Simulation summary

formula & symmetry & case & method & remark & surface energy σ [J m-2] \\
\hline
Cd$_{3}$MgSTe$_{3}$ (11$\bar{2}$0) surface & No. 156 & thickness t = 4.5 Å & PET-MAD-S 1.6 (machine-learned potential) & - & 0.22 \\
Pd$_{5}$V$_{4}$ (001) surface & No. 139 & thickness t = 5.5 Å & HISS & doubtful: it includes the strain energy of another functional's geometry & 1.50 \\
FeLiN (100) surface & No. 31 & thickness t = 5.7 Å & N12 & doubtful: it includes the strain energy of another functional's geometry & 1.76 \\
ZnTiZr$_{4}$ (010) surface & No. 65 & thickness t = 12.9 Å & HISS & doubtful: it includes the strain energy of another functional's geometry & 1.79 \\
Al$_{2}$BP$_{2}$As (100) surface & No. 119 & thickness t = 9.1 Å & PET-OMAD-S+D3(BJ) (machine-learned potential) & - & 1.15 \\
V8Au & I4/mmm & (110) surface, 18.8 Å film & vdW-DF3-opt1 & doubtful: it includes the strain energy of another functional's geometry & 3.30 \\
SnO$_{2}$ (100) surface & No. 62 & thickness t = 9.2 Å & MACE-MPA-0 (machine-learned potential) & - & 0.74 \\
Co$_{5}$Mo (10$\bar{1}$0) surface & No. 189 & thickness t = 15.1 Å & MACE-MPA-0 (machine-learned potential) & - & 2.87 \\
WPdP$_{2}$ (11$\bar{2}$0) surface & No. 194 & thickness t = 8.5 Å & vdW-DF3-opt2 & doubtful: it includes the strain energy of another functional's geometry & 1.92 \\
Hg$_{2}$CdSe$_{2}$Te (110) surface & No. 36 & thickness t = 19.8 Å & MACE-MPA-0 (machine-learned potential) & - & 0.11 \\
L10 RhV (101) surface & - & thickness t = 10.8 Å & rev-vdW-DF2 & doubtful: it includes the strain energy of another functional's geometry & 2.52 \\
Ca2LaIr & Pnma & (110) surface, 8.9 Å film & HSE12s & doubtful: it includes the strain energy of another functional's geometry & 0.57 \\
InAl4PSb4 & I-4 & (100) surface, 9.6 Å film & WC & doubtful: it includes the strain energy of another functional's geometry & 0.91 \\
Bi$_{2}$AuPtBa (010) surface & No. 11 & thickness t = 9.8 Å & PBEsol & - & 0.64 \\
MgF$_{2}$ (010) surface & No. 60 & thickness t = 11.1 Å & PBEsol & - & 0.77 \\
MgB$_{2}$C$_{2}$ (001) surface & No. 58 & thickness t = 6.9 Å & PBEsol & - & 2.77 \\
AgCo$_{3}$ (11$\bar{2}$0) surface & No. 187 & thickness t = 5.2 Å & PBEsol & - & 1.99 \\
Cu$_{2}$AsSe$_{2}$S (010) surface & No. 36 & thickness t = 7.3 Å & r2SCAN+rVV10 & doubtful: it includes the strain energy of another functional's geometry & 0.24 \\
PtAu & P63/mmc & (10-10) surface, 12.1 Å film & EAM (force field) & - & 1.41 \\
Zn$_{8}$Hf (110) surface & No. 139 & thickness t = 11.7 Å & HSE06 & doubtful: it includes the strain energy of another functional's geometry & 0.97 \\
3R-CaGe$_{2}$ (11$\bar{2}$0) surface & - & thickness t = 9.9 Å & r2SCAN+rVV10 & doubtful: it includes the strain energy of another functional's geometry & 1.14 \\
rocksalt CrN (001) surface & - & thickness t = 6.1 Å & rMS-RPBEl & not the ground state; doubtful & 1.34 \\
NiInO$_{3}$ (001) surface & No. 62 & thickness t = 10.2 Å & PBEsol & doubtful & 1.33 \\
WYB$_{4}$ (010) surface & No. 55 & thickness t = 17.4 Å & vdW-DF3-opt2 & doubtful: it includes the strain energy of another functional's geometry & 2.91 \\
Ga$_{2}$Rh$_{2}$Sr (100) surface & No. 129 & thickness t = 8.7 Å & r2SCAN+SOC & - & 1.22 \\
RuSmGe (100) surface & No. 129 & thickness t = 6.4 Å & PBEsol & - & 1.37 \\
Ag$_{3}$Pt (311) surface & No. 221 & thickness t = 6.0 Å & r²SCAN & - & 1.33 \\
Ga5AlP4As2 & Cm & (010) surface, 11.7 Å film & optB88-vdW & doubtful: it includes the strain energy of another functional's geometry & 0.82 \\
In$_{2}$Ca$_{4}$O (001) surface & No. 141 & thickness t = 13.7 Å & HSE06 & doubtful: it includes the strain energy of another functional's geometry & 0.78 \\
Au$_{8}$Rh (100) surface & No. 139 & thickness t = 8.6 Å & r²SCAN & - & 1.15 \\
Ba3GeO & Pnma & (100) surface, 3.8 Å film & r²SCAN & - & 0.54 \\
SrMgH4 & Cmc21 & (010) surface, 6.6 Å film & HSE06 & - & 0.31 \\